low-cristobalite SiO2(101) with 4.9 single silanol groups per square nanometre, reaction O-Si(OEt)3* + H2O → O-Si(OH)(OEt)2* + EtOH (co-reactant's ligand exchange; following O-H* + Si(OEt)4 → O-Si(OEt)3* + EtOH; the grafted Si is bonded to one O of the surface), slab model with a 1.63 nm² lateral cell / transition-state theory on ωB97M-V//r2SCAN+rVV10 with a CCSD(T) cluster correction (remark: r2SCAN+rVV10 missed its lab check on barriers; a higher saddle may lie on the way) / log10 r (r in s⁻¹ per free site), from the gas phase at 1 Torr and 100 °C -9.8 / log10 r (r in s⁻¹ per free site), from the gas phase at 1 Torr and 200 °C -7.6 / log10 r (r in s⁻¹ per free site), from the gas phase at 1 Torr and 300 °C -6.2 / log10 r (r in s⁻¹ per free site), from the gas phase at 1 Torr and 400 °C -5.2 / log10 of the surface reaction rate constant in s⁻¹, starting from the adsorbed state, at 100 °C -7.0 / log10 of the surface reaction rate constant in s⁻¹, starting from the adsorbed state, at 200 °C -3.2